Simulation summary

Compound & Case & Functional & Remark & Shortest As–F bond length, q = +3 [angstrom] & Magnitude of the As displacement from its lattice site for defect charge +3 [angstrom] & Shortest As–F bond length, q = +1 [angstrom] & Magnitude of the As displacement from its lattice site for defect charge +1 [angstrom] & Shortest As–F bond length, q = 0 [angstrom] & Magnitude of the As displacement from its lattice site for defect charge 0 [angstrom] \\
\hline
rutile magnesium difluoride & As at the Mg position (As$_{\mathrm{Mg}}$) & DD-RSH-CAM & this charge state isn't settled & 1.69 & 0.01 & 2.00 & 0.02 & 2.06 & 0.00 \\